Calculated properties

Li₄CoTeO₆ (space group C2) / r2SCAN+U / average linear thermal expansion coefficient at 300 K from r2SCAN+U in the full quasi-harmonic approximation: 19.8 ×10⁻⁶ K⁻¹ / fraction of the positive contribution to thermal expansion canceled by modes with negative Grüneisen parameters at 300 K (r2SCAN+U): 2 %
tetragonal PbVO₃ / r2SCAN+U / average linear thermal expansion coefficient at 300 K from r2SCAN+U in the full quasi-harmonic approximation: 10.8 ×10⁻⁶ K⁻¹ / fraction of the positive contribution to thermal expansion canceled by modes with negative Grüneisen parameters at 300 K (r2SCAN+U): 4 % / r2SCAN+U minimum linear CTE over all directions at 300 K: 5.6 ×10⁻⁶ K⁻¹ / maximum directional thermal expansion coefficient at 300 K (r2SCAN+U): 19.3 ×10⁻⁶ K⁻¹